Q: What does binary-encounter-Bethe (BEB) theory on G0W0 levels//ωB97X-D3(BJ) give for gaseous AsH2Et (name: ethylarsine) (remark: this method missed its lab check)?
A: The peak total electron-impact ionisation cross-section is 11.1 Å².

Task: estimate the r2SCAN+rVV10 result for one Y atom on free-standing monolayer 1T-PtSe2 with two Se vacancies, one in each face and as close as they can be (at the transition state for passing through).
Answer: distance from the sheet's mid-plane 0.23 Å, net atomic charge of Y from Bader analysis 1.81 e, Hirshfeld magnetic moment of Y 0.02 μ_B, net spin magnetization 1 μ_B, minimum Y–Pt separation 2.62 Å and minimum Y–Se separation 2.67 Å

Q: What does r2SCAN+rVV10 give for a boron atom occupying an aluminum lattice site in GaAlSb$_2$ (No. 115) (chemically ordered alloy)?
A: The Q$_{Bader}$(B), q = 0 is -0.32 e.

Task: estimate the r2SCAN meta-GGA result for Nb migration along the Σ5 (210)[001] symmetric tilt grain boundary in fcc Ir (remark: this method missed its lab check; may depend on the cell's width).
Answer: [1$\bar{2}$0] diffusion activation energy, migration plus any defect formation 3.09 eV, minimum activation energy over directions, referenced to bulk diffusion -1.38 eV and segregation-corrected activation energy difference, Q$_{gb}$ + E$_{seg}$ − Q$_{bulk}$ (easiest direction) -1.58 eV

Q: What does harmonic transition-state theory on RPBE//rev-vdW-DF2 give for the reaction Ni(iPr-amd)2* → Ni(iPr-amd)* + iPr-amd* on Al/Ni-terminated NiAl(110) precovered with 21.9 Ni per nm² (1.64 nm² cell, iPr-amd: N,N'-diisopropylacetamidinate) (remark: the barrier may be far too high, as the path may not begin at the reactant's lowest pose; the surface itself rearranges; may include the slab's own magnetism; the program warned about an electronic state; may be too fast, as any rise to the separated fragments isn't counted)?
A: The log10 of the reactive sticking probability at 300 °C is -3.5.

Q: What does HSE06 ΔSCF on r2SCAN+rVV10 geometries give for a surface As atom (bonded to 3 Ga, and to Mg of the adsorbate; 0.2 Å below the adsorbate-free surface's top heavy atom) beside intact adsorbed MgCp2 on GaAs(110) (clean surface) (surface coverage 0.74 nm⁻²) (remark: its lab check passed, but had no case like this; partly dissociated, with a bond stretched by over 18%; its calibration, in a metal, may not carry over)?
A: The As 3d5/2 binding energy (referenced to the vacuum level of the adsorbate-free surface, calibrated to one measured line) is 45.56 eV.

Task: estimate the RPBE result for an O vacancy near the interface of SiO$_2$ on the polar faces of 4H-SiC (5.2 Å into the amorphous SiO2 from interface 1, the Si face, (0001), of 4H-SiC against SiO2, total charge 0, reaction: Si-Si + a free H atom → Si• + H-Si, or a bridge of H) (remark: one path at one site in one model; the start is hardly a minimum; not checked against measurements).
Answer: reaction energy ΔE$_r$ (E$_{FS}$ − E$_{IS}$) -1.45 eV

Task: estimate the r2SCAN+rVV10 result for the band of the C-C stretch of CH3 bonded to C (mixed with the N-C stretch of CH2 bonded to C and N; rock of CH3 bonded to C; the lower in wavenumber of 2 such; 3 modes per cell) at the reacting site after the step N-H* + Hf(NEtMe)4 → N-Hf(NEtMe)3* + HNEtMe on AlN(10$\bar{1}$0) with all Al on-top sites singly occupied by NH$_2$ and all N on-top sites by H (0.9 nm² surface cell) (remark: noisy force constants; the product may have lower forms).
Answer: minimum harmonic wavenumber among the band's modes 882 1/cm and upper end of the band's harmonic frequency range 904 1/cm

Q: What does r2SCAN on HSE06 geometries give for a pair made of an aluminum atom occupying a hafnium lattice site and a tungsten atom occupying a hafnium lattice site in HfZrO$_4$ (No. 7) (polar orthorhombic phase, Hf and Zr in alternate (001) planes, charge -2, spin 3/2, about C1 symmetry, nucleus: O with 2 Zr at 2.01 to 2.14 Å and 1 W at 2.07 Å, 2.07 Å from the atom with the most spin)?
A: The net spin within the atom's Voronoi cell is 0.106 electrons.

Task: estimate the DD-PBE0 on HSE06 geometries result for Co on Hf's site in HfSiO4 (I41/amd) (charge -3, spin 1, about C2v symmetry, nucleus: Si with 4 O at 1.60 to 1.64 Å, 3.48 Å from the atom with the most spin, mean of 2 alike) (remark: the isotropic part lacks core polarization).
Answer: ²⁹Si isotropic hyperfine coupling constant -1.58 MHz and silicon-29 dipolar hyperfine coupling constant (A∥ − A$_{iso}$)/2 -0.39 MHz

Task: estimate the r2SCAN meta-GGA result for an O atom (neighbours Ga at 1.85 Å (which has 4 O), Zn at 1.89 Å (4 O), Zn at 1.98 Å (4 O), Ga at 2.17 Å (5 O); 2.5 Å from the defect) at interstitial H (charge -1; as H on metal; nearest metals Ga at 1.6 Å, Zn at 2.2 Å, Ga at 2.5 Å, Zn at 2.9 Å and Zn at 3.0 Å) in amorphous Ga-Zn mixed oxide with a molar Ga-to-Zn ratio of 1:1 (remark: such values missed their lab check; a learned potential made the glass; usually not the lowest form at this charge).
Answer: ¹⁷O quadrupole coupling C_Q (eQV_zz/h) -2.11 MHz and electric-field-gradient (EFG) asymmetry η 0.63

Q: What does r2SCAN meta-GGA give for an Ge atom inserted into amorphous La$_2$O$_3$ (q = +3, ensemble mean over amorphous models, lowest-energy site in each) (remark: a learned potential made the glass; an electronic state is unsure)?
A: The net atomic charge of Ge from Bader analysis is 1.69 e and the net spin magnetization is 1 μ_B.

Task: estimate the r2SCAN meta-GGA result for a palladium atom occupying an yttrium lattice site in YAG (Y$_3$Al$_5$O$_{12}$) (remark: the spin is unsure).
Answer: m$_{loc}$(Pd), q = -2, PAW-sphere projection 0.78 μ_B

Q: What does r2SCAN meta-GGA give for a single In interstitial in amorphous SiOₓ, x = 1.75 (q = 0, ensemble mean over amorphous models, lowest-energy site in each) (remark: the glass is a bond-switching model)?
A: The net spin magnetization is 1 μ_B.

Q: What does HSE06 hybrid DFT give for a pair made of a magnesium atom occupying a hafnium lattice site and a silicon atom occupying a hafnium lattice site in o-HfO$_2$ (No. 29) (charge -1, spin 1/2, about C1 symmetry, nucleus: Si with 6 O at 1.75 to 1.89 Å, part of the defect, 1.75 Å from the atom with the most spin) (remark: this charge is never the stable one; the electron may be partly the host's own; the isotropic part lacks core polarization)?
A: The weakest principal silicon-29 hyperfine coupling is 32.8 MHz, the median-magnitude eigenvalue of A(²⁹Si) is 34.8 MHz and the silicon-29 hyperfine interaction along the principal axis of strongest coupling is 35.8 MHz.

Task: estimate the r2SCAN+rVV10 result for Y-doped polar orthorhombic HfO$_2$ (Pca2₁) with Y on 12.5% of cation sites and charge-compensating vacancies on 3.12% of O sites (epitaxially strained to the (111) plane of the polar phase at -2% biaxial strain, in its own lowest-energy orientation, single Hf$_{28}$Y$_4$O$_{62}$ SQS) (remark: not checked against measurements).
Answer: energy relative to the polar orthorhombic Pca2_1 film -0.2 meV per formula unit